Calculations on CuNbO3 in R-3 with r2SCAN (remark: doubtful) yield a mean nearest-neighbour (NN) distance of niobium for a coordination number of 3 of 1.920 Å.